Sn-doped m-Hf0.5Zr0.5O2 (P21/c), 6.25 cat% Sn (epitaxial constraint: polar phase (001), biaxial strain +2%, orientation of lowest energy for this phase, 1 SQS, Hf15Zr15Sn2O64) was studied in r²SCAN+rVV10 (remark: not checked against measurements), where its mean static permittivity (at fixed strain) equals 18.4, its static permittivity normal to the film (at fixed strain, with its long axis in the film's plane and its twofold axis in the film's plane) equals 21.0, its mean optical permittivity equals 4.69, its lowest principal static permittivity (at fixed strain) equals 15.3, its middle principal static permittivity (at fixed strain) equals 18.8 and its highest principal static permittivity (at fixed strain) equals 21.2.
Within DFT (r2SCAN), zirconium-doped HfO2 in the polar Pca2_1 phase, Zr on 50% of cation sites (zero stress, one Hf16Zr16O64 special quasirandom structure (SQS)) is found to have a mean static permittivity (at fixed strain) of 23.6, a static permittivity along the long axis a (at fixed strain) of 20.5, a static permittivity along b (at fixed strain) of 25.8 and a static permittivity along the polar axis c (at fixed strain) of 24.6.
Within r²SCAN+rVV10, monoclinic P21/c Hf0.5Zr0.5O2 (epitaxial constraint: polar phase (001), biaxial strain -1%, orientation of lowest energy for this phase, 1 SQS, Hf16Zr16O64) (remark: not checked against measurements) is found to have a mean static permittivity (at fixed strain) of 18.0, a static permittivity normal to the film (at fixed strain, with its long axis along the film's normal and its twofold axis in the film's plane) of 15.2, a mean optical permittivity of 4.77, a lowest principal static permittivity (at fixed strain) of 14.9, a middle principal static permittivity (at fixed strain) of 19.1 and a highest principal static permittivity (at fixed strain) of 20.1.
Within DFT (PBEsol), perovskite SrTiO3:Ba (3 Ba_Sr per 4 f.u.) (lowest arrangement found, (110) film at 0% biaxial strain, space group Pm, pseudocubic axes a ≤ b, single domain at 0 K and fixed strain) (remark: the same calculation in r2SCAN+rVV10 missed its lab check; for one orientation of the dopants; the cell is polar, so this may be a frozen ferroelectric's response; omits the quantum motion that keeps real SrTiO3 non-polar) is found to have a mean static permittivity of 75.3, a static permittivity normal to the film of 58.5, a static permittivity along a of 75.1, a static permittivity along b of 75.1 and a static permittivity along c of 75.6.
Within r²SCAN+rVV10, Lu-Ta co-doped m-Hf0.5Zr0.5O2 (P21/c), 12.5 cat% Lu and 12.5 cat% Ta (zero stress, one Hf12Zr12Lu4Ta4O64 special quasirandom structure (SQS)) is found to have a mean static permittivity (at fixed strain) of 19.1, a lowest principal static permittivity (at fixed strain) of 15.4, a middle principal static permittivity (at fixed strain) of 20.0 and a highest principal static permittivity (at fixed strain) of 21.8.
Within DFT (PBEsol), the tetragonal (P42/nmc) phase of Hf0.5Zr0.5O2 doped with Tb on 12.5% of cation sites, with 3.12% of the O sites vacant for charge compensation (zero stress, one Hf14Zr14Tb4O62 special quasirandom structure (SQS)) (remark: the same calculation in r2SCAN+rVV10 missed its lab check; the tetragonal cell is distorted, and is tetragonal only on average; nearer to cubic than to tetragonal) is found to have a mean static permittivity (at fixed strain) of 32.0, a lowest principal static permittivity (at fixed strain) of 27.0, a middle principal static permittivity (at fixed strain) of 33.4 and a highest principal static permittivity (at fixed strain) of 35.7.
rutile TiO2 with 2 Ti replaced by Mg and 2 oxygen vacancies in a supercell of 8 formula units (most stable configuration found, fully relaxed cell, P1 symmetry, parent rutile axes a ≤ b, monodomain response at 0 K and fixed strain) was studied in DFT (LDA) (remark: the same calculation in r2SCAN+rVV10 missed its lab check; the rutile cell is probably only metastable; undoped rutile TiO2 comes out much too soft), where its mean static permittivity equals 24.7, its static permittivity along a equals 27.3, its static permittivity along b equals 27.2 and its static permittivity along c equals 19.6.
layered perovskite Sr2TiO4 (Ruddlesden-Popper type) with Pb occupying 4 of the Sr sites in every 4 formula units (lowest arrangement found, stress-free, space group P21/m, the ideal Ruddlesden-Popper cell's axes a ≤ b, single domain at 0 K and fixed strain) was studied in r²SCAN+rVV10 with PBEsol's Born charges and ε∞ (remark: this method missed its lab check), where its mean static permittivity equals 34.7, its static permittivity along a equals 55.2, its static permittivity along b equals 23.3 and its static permittivity along c equals 25.5.
Within DFT (LDA), TiO2:Al (rutile, 2 Al_Ti + 1 V_O in 16 f.u.) (fixed-strain, single-domain calculation at 0 K on one stress-free quasirandom Cm structure, a ≤ b in the ideal rutile basis) (remark: the same calculation in r2SCAN+rVV10 missed its lab check; the cell is polar, so this may be a frozen ferroelectric's response; undoped rutile TiO2 comes out much too soft) is found to have a mean static permittivity of 126, a static permittivity along a of 112, a static permittivity along b of 112 and a static permittivity along c of 156.
silicon-doped tetragonal ZrO2 (P42/nmc) with 3.12% of cation sites taken by Si and 3.12% of O sites empty without charge compensation (zero stress, one Zr31SiO62 special quasirandom structure (SQS)) was studied in DFT (PBEsol) (remark: the same calculation in r2SCAN+rVV10 missed its lab check), where its mean static permittivity (at fixed strain) equals 41.8, its lowest principal static permittivity (at fixed strain) equals 22.7, its middle principal static permittivity (at fixed strain) equals 50.7 and its highest principal static permittivity (at fixed strain) equals 51.9.
Within DFT (LDA), monoclinic ZrO2, space group P21/c, doped with gadolinium (6.25% of cation sites) and containing 1.56% compensating oxygen vacancies (epitaxial constraint: polar phase (111), biaxial strain +2%, orientation of lowest energy for this phase, 1 SQS, Zr30Gd2O63) (remark: not checked against measurements) is found to have a mean static permittivity (at fixed strain) of 20.5, a static permittivity normal to the film (at fixed strain, with its long axis at about 55° to the film's normal, its twofold axis at about 55° to the film's normal and the normal within its obtuse angle) of 20.9, a mean optical permittivity of 5.38, a lowest principal static permittivity (at fixed strain) of 17.8, a middle principal static permittivity (at fixed strain) of 21.5 and a highest principal static permittivity (at fixed strain) of 22.3.
Within DFT (LDA), perovskite-phase LaLuO3 (film orientation (001), biaxial strain 0%, space group Pnma (No. 62), pseudocubic frame with a ≤ b, single domain, temperature 0 K, constant strain) (remark: not checked against measurements) is found to have a mean static permittivity of 29.3, a static permittivity normal to the film of 27.0, a static permittivity along a of 26.9, a static permittivity along b of 34.1 and a static permittivity along c of 26.9.
polar orthorhombic HfO2 (space group 29) with cation-site Sm at 6.25% and compensating O vacancies on 1.56% of the O sublattice (zero stress, one Hf30Sm2O63 special quasirandom structure (SQS)) was studied in DFT (LDA), where its mean static permittivity (at fixed strain) equals 21.5, its static permittivity along the long axis a (at fixed strain) equals 19.1, its static permittivity along b (at fixed strain) equals 23.2 and its static permittivity along the polar axis c (at fixed strain) equals 22.2.
In-Nb co-doped m-HfO2 (P21/c), 6.25 cat% In and 6.25 cat% Nb (zero stress, one Hf28In2Nb2O64 special quasirandom structure (SQS)) was studied in hybrid DFT (HSE06), where its mean static permittivity (at fixed strain) equals 18.1, its lowest principal static permittivity (at fixed strain) equals 14.9, its middle principal static permittivity (at fixed strain) equals 18.9 and its highest principal static permittivity (at fixed strain) equals 20.5.
Within DFT (PBEsol), Ce-doped m-Hf0.5Zr0.5O2 (P21/c), 12.5 cat% Ce (epitaxial constraint: polar phase (001), biaxial strain 0%, orientation of lowest energy for this phase, 1 SQS, Hf14Zr14Ce4O64) (remark: not checked against measurements) is found to have a mean static permittivity (at fixed strain) of 21.2, a static permittivity normal to the film (at fixed strain, with its long axis along the film's normal and its twofold axis in the film's plane) of 18.1, a mean optical permittivity of 5.45, a lowest principal static permittivity (at fixed strain) of 17.8, a middle principal static permittivity (at fixed strain) of 22.3 and a highest principal static permittivity (at fixed strain) of 23.4.
Within DFT (LDA), TiO2:Be (rutile, 1 Be_Ti + 1 V_O in 16 f.u.) (most stable configuration found, fully relaxed cell, P1 symmetry, parent rutile axes a ≤ b, monodomain response at 0 K and fixed strain) (remark: the same calculation in r2SCAN+rVV10 missed its lab check; the rutile cell is partly reconstructed; the rutile cell can't hold a distortion that may lower it; the cell is polar, so this may be a frozen ferroelectric's response; undoped rutile TiO2 comes out much too soft) is found to have a mean static permittivity of 109, a static permittivity along a of 73.6, a static permittivity along b of 85.1 and a static permittivity along c of 169.
Within DFT (PBEsol), tetragonal (P42/nmc) HfO2 with Y on 6.25% of the cation sites and compensating vacancies on 1.56% of the O sites (clamped to the polar phase's (111) plane at +2% biaxial strain, in its own lowest orientation, one quasi-random Hf30Y2O63 cell) (remark: the same calculation in r2SCAN+rVV10 missed its lab check; the tetragonal cell is distorted, and is tetragonal only on average) is found to have a mean static permittivity (at fixed strain) of 28.1, a static permittivity normal to the film (at fixed strain, with its fourfold axis at about 55° to the film's normal) of 25.1, a lowest principal static permittivity (at fixed strain) of 20.6, a middle principal static permittivity (at fixed strain) of 29.1 and a highest principal static permittivity (at fixed strain) of 34.6.
Within DFT (PBEsol), rutile TiO2 with 2 Al for Ti and 1 O vacancy in 8 formula units (lowest arrangement found, (100) film at 0% biaxial strain, space group Cm, the ideal rutile cell's axes, single domain at 0 K and fixed strain) (remark: the same calculation in r2SCAN+rVV10 missed its lab check; undoped rutile TiO2 comes out much too soft) is found to have a mean static permittivity of 45.3, a static permittivity normal to the film of 29.1, a static permittivity along a of 29.2, a static permittivity along b of 29.1 and a static permittivity along c of 77.7.
Within DFT (LDA), polar orthorhombic (Pca21) HfO2 with Ce on 25% of the cation sites (stress-free, one quasi-random Hf24Ce8O64 cell) is found to have a mean static permittivity (at fixed strain) of 27.4, a static permittivity along the long axis a (at fixed strain) of 23.3, a static permittivity along b (at fixed strain) of 27.9 and a static permittivity along the polar axis c (at fixed strain) of 31.2.
Within DFT (PBEsol), monoclinic Hf0.5Zr0.5O2, space group P21/c, doped with lanthanum (6.25% of cation sites) and containing 1.56% compensating oxygen vacancies (epitaxial constraint: polar phase (001), biaxial strain -3%, orientation of lowest energy for this phase, 1 SQS, Hf15Zr15La2O63) (remark: not checked against measurements) is found to have a mean static permittivity (at fixed strain) of 19.0, a static permittivity normal to the film (at fixed strain, with its long axis along the film's normal and its twofold axis in the film's plane) of 16.8, a mean optical permittivity of 5.18, a lowest principal static permittivity (at fixed strain) of 16.5, a middle principal static permittivity (at fixed strain) of 19.8 and a highest principal static permittivity (at fixed strain) of 20.8.
Within r²SCAN+rVV10 with PBEsol's Born charges and ε∞, perovskite-phase CaZrO3 (+2% biaxially strained (001) film, P21/m structure, pseudo-cubic axes a ≤ b, single-domain fixed-strain response at 0 K) (remark: not checked against measurements) is found to have a mean static permittivity of 56.2, a static permittivity normal to the film of 26.5, a static permittivity along a of 43.2, a static permittivity along b of 98.9 and a static permittivity along c of 26.5.
Within DFT (LDA), the tetragonal (P42/nmc) phase of Hf0.5Zr0.5O2 doped with Er on 6.25% of cation sites, with 1.56% of the O sites vacant for charge compensation (zero stress, one Hf15Zr15Er2O63 special quasirandom structure (SQS)) (remark: the same calculation in r2SCAN+rVV10 missed its lab check) is found to have a mean static permittivity (at fixed strain) of 38.6, a lowest principal static permittivity (at fixed strain) of 22.7, a middle principal static permittivity (at fixed strain) of 43.7 and a highest principal static permittivity (at fixed strain) of 49.3.
Within DFT (PBEsol), polar orthorhombic HfO2 (space group 29) with cation-site Sr at 3.12% and compensating O vacancies on 1.56% of the O sublattice ((111) film, in-plane biaxial strain +1%, a single quasi-random Hf31SrO63 configuration) (remark: not checked against measurements) is found to have a mean static permittivity (at fixed strain) of 23.4, a static permittivity normal to the film (at fixed strain) of 22.8, a mean optical permittivity of 5.07, a static permittivity along the long axis a (at fixed strain) of 20.9, a static permittivity along b (at fixed strain) of 25.2 and a static permittivity along the polar axis c (at fixed strain) of 24.0.
O-deficient Ge-doped monoclinic ZrO2 (P21/c), 3.12% of cations replaced by Ge and 1.56% of O sites vacant without charge compensation (zero stress, one Zr31GeO63 special quasirandom structure (SQS)) was studied in DFT (r2SCAN) (remark: not checked against measurements), where its mean static permittivity (at fixed strain) equals 20.0, its mean optical permittivity equals 4.89, its lowest principal static permittivity (at fixed strain) equals 16.8, its middle principal static permittivity (at fixed strain) equals 20.9 and its highest principal static permittivity (at fixed strain) equals 22.3.
HfO2 in the tetragonal P42/nmc phase with 3.12% aluminum and 3.12% vanadium substitution on the cation sublattice (zero stress, one Hf30AlVO64 special quasirandom structure (SQS)) was studied in DFT (r2SCAN) (remark: the same calculation in r2SCAN+rVV10 missed its lab check; the tetragonal cell is distorted, and is tetragonal only on average), where its mean static permittivity (at fixed strain) equals 47.1, its lowest principal static permittivity (at fixed strain) equals 19.6, its middle principal static permittivity (at fixed strain) equals 53.5 and its highest principal static permittivity (at fixed strain) equals 68.3.
Within DFT (r2SCAN), Ti-doped m-ZrO2 (P21/c), 6.25 cat% Ti (epitaxial constraint: polar phase (111), biaxial strain 0%, orientation of lowest energy for this phase, 1 SQS, Zr30Ti2O64) (remark: not checked against measurements; the monoclinic phase is strongly distorted) is found to have a mean static permittivity (at fixed strain) of 27.8, a static permittivity normal to the film (at fixed strain, with its long axis at about 55° to the film's normal, its twofold axis at about 55° to the film's normal and the normal within its acute angle) of 23.4, a mean optical permittivity of 4.93, a lowest principal static permittivity (at fixed strain) of 18.0, a middle principal static permittivity (at fixed strain) of 26.8 and a highest principal static permittivity (at fixed strain) of 38.7.
perovskite SrTiO3:Ga,Nb (1 Ga_Ti + 1 Nb_Ti per 4 f.u.) (lowest-energy configuration found, zero stress, space group P4, pseudocubic axes a ≤ b ≤ c, single-domain response at 0 K and constant strain) was studied in r²SCAN+rVV10 with PBEsol's Born charges and ε∞ (remark: this method missed its lab check; functionals disagree over twofold along one direction; functionals disagree on whether it's polar; the cell is polar, so this may be a frozen ferroelectric's response; omits the quantum motion that keeps real SrTiO3 non-polar), where its mean static permittivity equals 202, its static permittivity along a equals 243, its static permittivity along b equals 243 and its static permittivity along c equals 120.
Within DFT (r2SCAN), Sr-doped tetragonal ZrO2 (P42/nmc, 6.25% cation substitution, 3.12% of O sites vacant for charge compensation) with dopants sequentially filling adjacent cation planes perpendicular to the b axis of the polar phase (unstrained Zr30Sr2O62 supercell) (remark: the same calculation in r2SCAN+rVV10 missed its lab check) is found to have a mean static permittivity (at fixed strain) of 36.5, a lowest principal static permittivity (at fixed strain) of 32.7, a middle principal static permittivity (at fixed strain) of 36.9 and a highest principal static permittivity (at fixed strain) of 40.0.
beryllium-doped TiO2 in the rutile phase (1 Be replacing Ti, 1 Be interstitial, 8-f.u. cell) (most stable configuration found, fully relaxed cell, P1 symmetry, parent rutile axes a ≤ b, monodomain response at 0 K and fixed strain) was studied in DFT (LDA) (remark: the same calculation in r2SCAN+rVV10 missed its lab check; the rutile cell is partly reconstructed; a very soft mode makes the permittivity uncertain along one axis; the cell is polar, so this may be a frozen ferroelectric's response; undoped rutile TiO2 comes out much too soft), where its mean static permittivity equals 162, its static permittivity along a equals 189, its static permittivity along b equals 236 and its static permittivity along c equals 61.4.
m-phase HfO2 (P21/c), uncompensated V_O site fraction 1.56% (in-plane lattice fixed to that of the (001)-oriented polar phase under +2% biaxial strain, own lowest-energy orientation, Hf32O63 supercell) was studied in r²SCAN+rVV10 (remark: not checked against measurements), where its mean static permittivity (at fixed strain) equals 17.3, its static permittivity normal to the film (at fixed strain, with its long axis in the film's plane and its twofold axis in the film's plane) equals 19.8, its mean optical permittivity equals 4.70, its lowest principal static permittivity (at fixed strain) equals 14.4, its middle principal static permittivity (at fixed strain) equals 17.4 and its highest principal static permittivity (at fixed strain) equals 19.9.
Within DFT (LDA), the tetragonal (P42/nmc) phase of HfO2 doped with Dy on 18.8% of cation sites, with 4.69% of the O sites vacant for charge compensation (zero stress, one Hf26Dy6O61 special quasirandom structure (SQS)) (remark: the same calculation in r2SCAN+rVV10 missed its lab check; the tetragonal cell is distorted, and is tetragonal only on average; nearer to cubic than to tetragonal) is found to have a mean static permittivity (at fixed strain) of 30.5, a lowest principal static permittivity (at fixed strain) of 25.0, a middle principal static permittivity (at fixed strain) of 32.4 and a highest principal static permittivity (at fixed strain) of 34.2.
P21/c ZrO2 co-doped with 6.25% La and 3.12% Ge on the cation sublattice, charge-compensated by vacancies on 1.56% of O sites (zero stress, one Zr29La2GeO63 special quasirandom structure (SQS)) was studied in r²SCAN+rVV10, where its mean static permittivity (at fixed strain) equals 20.6, its lowest principal static permittivity (at fixed strain) equals 17.0, its middle principal static permittivity (at fixed strain) equals 21.5 and its highest principal static permittivity (at fixed strain) equals 23.3.